- Sn2S3Te (Ima2): DFT (PBEsol) lattice parameter a 7.632 Å, lattice parameter b 10.63 Å, lattice parameter c 7.432 Å
- (1 0 1) Zr$_{4}$CuHg surface (P4/mmm, tetragonal), film 6.2 angstroms in thickness: vdW-DF-cx WF 2.78 eV
- ZrS$_{2}$, two-dimensional crystal: DFT (PBEsol) ionization potential (IP) 6.37 eV
- InGaAl2P4 (Cm), (010) surface, 9.8 Å film: HSE06@PBE calculated minimum direct energy gap 2.023 eV